When negative charge carriers (e⁻) in Hg1 Mg1 S1 Se1 (R3m, #160) is calculated with HSE06+SOC, the absolute Seebeck coefficient S(T = 900 K) at doping level N = 1e+18 cm⁻³ is -379 μV K⁻¹, the absolute Seebeck coefficient S(T = 900 K) at doping level N = 1e+19 cm⁻³ is -194 μV K⁻¹ and the absolute Seebeck coefficient S(T = 900 K) at doping level N = 1e+20 cm⁻³ is -68 μV K⁻¹.

When electrons in TlSn2Br5 (I4/mcm) is calculated with r2SCAN+SOC, the absolute Seebeck coefficient S(T = 900 K) at doping level N = 1e+18 cm⁻³ is -627 μV K⁻¹, the absolute Seebeck coefficient S(T = 900 K) at doping level N = 1e+19 cm⁻³ is -429 μV K⁻¹, the absolute Seebeck coefficient S(T = 900 K) at doping level N = 1e+20 cm⁻³ is -238 μV K⁻¹ and the absolute Seebeck coefficient S(T = 900 K) at doping level N = 1e+21 cm⁻³ is -98 μV K⁻¹.

We ran r2SCAN+SOC on holes in Al2 N2 O3 Si1 Sr1 (P2<sub>1</sub>2<sub>1</sub>2<sub>1</sub>, #19) (remark: The holes are so heavy that they may hop rather than move in bands, which the calculation assumes) and found that its absolute Seebeck coefficient S(T = 900 K) at doping level N = 1e+18 cm⁻³ is 803 μV K⁻¹, its absolute Seebeck coefficient S(T = 900 K) at doping level N = 1e+19 cm⁻³ is 605 μV K⁻¹, its absolute Seebeck coefficient S(T = 900 K) at doping level N = 1e+20 cm⁻³ is 406 μV K⁻¹ and its absolute Seebeck coefficient S(T = 900 K) at doping level N = 1e+21 cm⁻³ is 208 μV K⁻¹.

When negative charge carriers (e⁻) in Cd1 Mg1 S1 Se1 (P3m1, #156) is calculated with r2SCAN+SOC, the absolute Seebeck coefficient S(T = 900 K) at doping level N = 1e+18 cm⁻³ is -426 μV K⁻¹, the absolute Seebeck coefficient S(T = 900 K) at doping level N = 1e+19 cm⁻³ is -234 μV K⁻¹ and the absolute Seebeck coefficient S(T = 900 K) at doping level N = 1e+20 cm⁻³ is -86 μV K⁻¹.

When holes in Cl1 H2 O2 Tm1 (P2<sub>1</sub>/m, #11) is calculated with r2SCAN+SOC, the absolute Seebeck coefficient S(T = 900 K) at doping level N = 1e+18 cm⁻³ is 747 μV K⁻¹, the absolute Seebeck coefficient S(T = 900 K) at doping level N = 1e+19 cm⁻³ is 549 μV K⁻¹, the absolute Seebeck coefficient S(T = 900 K) at doping level N = 1e+20 cm⁻³ is 353 μV K⁻¹ and the absolute Seebeck coefficient S(T = 900 K) at doping level N = 1e+21 cm⁻³ is 175 μV K⁻¹.

When negative charge carriers (e⁻) in Ag2 F5 In1 (Cmcm, #63) is calculated with HSE06+SOC, the absolute Seebeck coefficient S(T = 900 K) at doping level N = 1e+18 cm⁻³ is -557 μV K⁻¹, the absolute Seebeck coefficient S(T = 900 K) at doping level N = 1e+19 cm⁻³ is -360 μV K⁻¹ and the absolute Seebeck coefficient S(T = 900 K) at doping level N = 1e+20 cm⁻³ is -175 μV K⁻¹.

We ran r2SCAN+SOC on negative charge carriers (e⁻) in Ge1 In1 Se3 (P-31m, #162) and found that its absolute Seebeck coefficient S(T = 900 K) at doping level N = 1e+18 cm⁻³ is -394 μV K⁻¹, its absolute Seebeck coefficient S(T = 900 K) at doping level N = 1e+19 cm⁻³ is -210 μV K⁻¹ and its absolute Seebeck coefficient S(T = 900 K) at doping level N = 1e+20 cm⁻³ is -92 μV K⁻¹.

We ran HSE06+SOC on holes in Ga1 H2 Na3 O9 P2 (C2/m, #12) (remark: The holes are so heavy that they may hop rather than move in bands, which the calculation assumes) and found that its absolute Seebeck coefficient S(T = 900 K) at doping level N = 1e+18 cm⁻³ is 814 μV K⁻¹, its absolute Seebeck coefficient S(T = 900 K) at doping level N = 1e+19 cm⁻³ is 616 μV K⁻¹, its absolute Seebeck coefficient S(T = 900 K) at doping level N = 1e+20 cm⁻³ is 418 μV K⁻¹ and its absolute Seebeck coefficient S(T = 900 K) at doping level N = 1e+21 cm⁻³ is 223 μV K⁻¹.

We ran r2SCAN+SOC on holes in O2 Rb2 Sn1 (P2<sub>1</sub>2<sub>1</sub>2<sub>1</sub>, #19) and found that its absolute Seebeck coefficient S(T = 900 K) at doping level N = 1e+18 cm⁻³ is 711 μV K⁻¹, its absolute Seebeck coefficient S(T = 900 K) at doping level N = 1e+19 cm⁻³ is 513 μV K⁻¹, its absolute Seebeck coefficient S(T = 900 K) at doping level N = 1e+20 cm⁻³ is 316 μV K⁻¹ and its absolute Seebeck coefficient S(T = 900 K) at doping level N = 1e+21 cm⁻³ is 131 μV K⁻¹.

When holes in Ge1 O8 Sn3 (Immm, #71) is calculated with r2SCAN+SOC, the absolute Seebeck coefficient S(T = 900 K) at doping level N = 1e+18 cm⁻³ is 701 μV K⁻¹, the absolute Seebeck coefficient S(T = 900 K) at doping level N = 1e+19 cm⁻³ is 503 μV K⁻¹, the absolute Seebeck coefficient S(T = 900 K) at doping level N = 1e+20 cm⁻³ is 308 μV K⁻¹ and the absolute Seebeck coefficient S(T = 900 K) at doping level N = 1e+21 cm⁻³ is 138 μV K⁻¹.

We ran HSE06+SOC on holes in Ca3HfZr2N6 (C2/m) and found that its absolute Seebeck coefficient S(T = 900 K) at doping level N = 1e+18 cm⁻³ is 624 μV K⁻¹, its absolute Seebeck coefficient S(T = 900 K) at doping level N = 1e+19 cm⁻³ is 427 μV K⁻¹, its absolute Seebeck coefficient S(T = 900 K) at doping level N = 1e+20 cm⁻³ is 240 μV K⁻¹ and its absolute Seebeck coefficient S(T = 900 K) at doping level N = 1e+21 cm⁻³ is 108 μV K⁻¹.

We ran r2SCAN+SOC on negative charge carriers (e⁻) in tantalum oxyphosphate (TaO(PO<sub>4</sub>)) (Pnma, #62) and found that its absolute Seebeck coefficient S(T = 900 K) at doping level N = 1e+18 cm⁻³ is -732 μV K⁻¹, its absolute Seebeck coefficient S(T = 900 K) at doping level N = 1e+19 cm⁻³ is -534 μV K⁻¹, its absolute Seebeck coefficient S(T = 900 K) at doping level N = 1e+20 cm⁻³ is -334 μV K⁻¹ and its absolute Seebeck coefficient S(T = 900 K) at doping level N = 1e+21 cm⁻³ is -128 μV K⁻¹.

We ran HSE06+SOC on negative charge carriers (e⁻) in Sn1 Sr1 Te2 (P4/mmm, #123) and found that its absolute Seebeck coefficient S(T = 900 K) at doping level N = 1e+18 cm⁻³ is -230 μV K⁻¹, its absolute Seebeck coefficient S(T = 900 K) at doping level N = 1e+19 cm⁻³ is -322 μV K⁻¹ and its absolute Seebeck coefficient S(T = 900 K) at doping level N = 1e+20 cm⁻³ is -194 μV K⁻¹.

We ran r2SCAN+SOC on holes in trigonal magnesium antimonide (remark: The undoped crystal's own electrons and holes change the coefficient by 10 μV/K or more up to 10¹⁸ per cm³ at 600 K and up to 10¹⁹ at 900 K, and the second set's often at heavier doping and lower temperature too. Those values, of which some even have their sign reversed, hang on the gap, and on giving electrons and holes the same relaxation time. r2SCAN usually makes a gap too narrow. HSE06 gives these bands a gap of 0.48 eV) and found that its absolute Seebeck coefficient S(T = 900 K) at doping level N = 1e+18 cm⁻³ is -112 μV K⁻¹, its absolute Seebeck coefficient S(T = 900 K) at doping level N = 1e+19 cm⁻³ is 193 μV K⁻¹, its absolute Seebeck coefficient S(T = 900 K) at doping level N = 1e+20 cm⁻³ is 167 μV K⁻¹ and its absolute Seebeck coefficient S(T = 900 K) at doping level N = 1e+21 cm⁻³ is 81 μV K⁻¹.

We ran HSE06+SOC on holes in Mg2C (Fm-3m) and found that its absolute Seebeck coefficient S(T = 900 K) at doping level N = 1e+18 cm⁻³ is 800 μV K⁻¹, its absolute Seebeck coefficient S(T = 900 K) at doping level N = 1e+19 cm⁻³ is 609 μV K⁻¹, its absolute Seebeck coefficient S(T = 900 K) at doping level N = 1e+20 cm⁻³ is 411 μV K⁻¹ and its absolute Seebeck coefficient S(T = 900 K) at doping level N = 1e+21 cm⁻³ is 218 μV K⁻¹.

When holes in Ge4 S1 Te3 (P2/c, #13) is calculated with HSE06+SOC, the absolute Seebeck coefficient S(T = 900 K) at doping level N = 1e+18 cm⁻³ is 255 μV K⁻¹, the absolute Seebeck coefficient S(T = 900 K) at doping level N = 1e+19 cm⁻³ is 407 μV K⁻¹, the absolute Seebeck coefficient S(T = 900 K) at doping level N = 1e+20 cm⁻³ is 251 μV K⁻¹ and the absolute Seebeck coefficient S(T = 900 K) at doping level N = 1e+21 cm⁻³ is 99 μV K⁻¹.